Chlorine replacing oxygen (site 2 of 6) in Ca4LaB3O10 (No. 8) (1 in 20) was studied in HISS, where its computed widest gap near the Fermi level equals 3.047 eV, its computed gap between filled and empty levels equals 3.003 eV, its net spin moment of the cell equals 1 μB and its largest spin moment on one atom equals 0.122 μB.
ordered RbPt2Se0.5S2.5 (No. 8) was studied in GGA-PBEsol, where its volume equals 24.4 Å³/atom.
Calcium replacing magnesium (site 1 of 3) in Mg5Zn2O7 (No. 71) (10% Ca) was studied in DD-PBE0, where its computed widest gap near the Fermi level equals 5.811 eV and its computed gap between filled and empty levels equals 5.811 eV.
CoMn2TiO6 (No. 146) was studied in GGA-PBEsol (remark: doubtful: the moment doesn't fit the electron count, so bands are partly filled on this k-mesh), where its computed widest gap near the Fermi level equals 0.272 eV and its computed gap between filled and empty levels equals 0.000 eV.
A neutral titanium antisite on the niobium site (site 2 of 2) in TiNb (No. 139) (32-atom cell, Ti-rich) was studied in r²SCAN+D3(BJ), where its formation energy equals 0.11 eV.
Within r²SCAN+rVV10, VCo3Ni3 (No. 176) (remark: doubtful: it includes the strain energy of another functional's geometry) is found to have a formation energy of -0.09 eV/atom.
Sc5Sb4S (No. 139) was studied in optB88-vdW, where its density of states within about 0.2 eV of the Fermi level equals 0.287 states/eV per atom.
Within GGA-PBEsol, the (001) surface of Rb2CuCl2Br2 (Cmce) (7.1 Å film) is found to have an ionization potential of 5.90 eV.
Within r²SCAN+SOC, zirconium replacing lanthanum in Rb2LaOsO6 (No. 225) (1 in 4) is found to have a substitution energy of 0.08 eV.
Within HSE, a neutral sulfur monovacancy (5-fold site) in K2CaSn2S4 (No. 12) (27-atom cell) is found to have a largest shift of a host atom of 0.555 Å.
Platinum replacing tantalum in L12 TaCo3 (1 in 8) was studied in GGA-PBEsol (remark: doubtful: the cell isn't fully relaxed), where its density of states within about 0.4 eV of the Fermi level equals 1.226 states/eV per atom, its spin polarisation near the Fermi level equals -6.30 %, its net spin moment of the cell equals 6.976 μB and its largest spin moment on one atom equals 0.430 μB.
Within r²SCAN+rVV10, the (110) surface of CuAl4 (I4/mmm) (8.0 Å film) (remark: doubtful: it includes the strain energy of another functional's geometry) is found to have a surface energy of 1.33 J/m2.
Within HSE, hafnium replacing zirconium (site 1 of 2) in MgZr6Sn (No. 187) (1 in 18) is found to have a substitution energy of 0.17 eV.
Within r²SCAN, a neutral In vacancy in Ca3AuIn3Ge2 (P31m) (27-atom cell, from the pure elements) is found to have a formation energy of 1.11 eV.
CaY2As2 (No. 127) was studied in GGA-PBEsol, where its density of states within about 0.2 eV of the Fermi level equals 0.291 states/eV per atom, its shear modulus (Hill average) equals 49.16 GPa, its Young's modulus (Hill average) equals 119.9 GPa, its elastic constant C11 equals 132.6 GPa, its elastic constant C12 equals 36.31 GPa and its elastic constant C13 equals 39.26 GPa.
A neutral silver monovacancy (site 3 of 3) in La4Pd2Ag5 (No. 2) (33-atom cell, from the pure elements) was studied in PET-OMat-S (machine-learned potential), where its formation energy equals 0.51 eV.
Y substituting for Ca in Ca2Pd3Zn (R-3m) (1 in 8) was studied in BLYP (remark: doubtful: it includes the strain energy of another functional's geometry), where its substitution energy equals 0.04 eV.
PtCu2Al2 (11-20) (No. 156) (8.1 Å film) was studied in r²SCAN, where its work function equals 4.75 eV.
Tantalum replacing germanium in nickel germanate (No. 227) (1 in 4) was studied in GGA-PBEsol, where its net spin moment of the cell equals 15 μB and its largest spin moment on one atom equals 1.508 μB.
ordered In0.4Al0.6P0.6As0.4 (No. 8) was studied in SG4, where its formation energy equals -0.32 eV/atom.
Within MS-PBEl, ordered Mo2.5W0.5Al4 (No. 38) is found to have a density of states within about 0.4 eV of the Fermi level of 0.676 states/eV per atom.
Chromium replacing manganese in WMn2 (No. 227) (1 in 16) was studied in HSE (remark: doubtful: the cell isn't fully relaxed), where its density of states within about 0.4 eV of the Fermi level equals 0.824 states/eV per atom.
Bi substituting for Mn in MnAl12 (Im-3) (1 in 4) was studied in OFR2 (remark: doubtful: it includes the strain energy of another functional's geometry), where its substitution energy equals 5.18 eV.
A neutral titanium monovacancy in TiAl5 (No. 65) (36-atom cell) was studied in r²SCAN, where its density of states within about 0.4 eV of the Fermi level equals 0.478 states/eV per atom.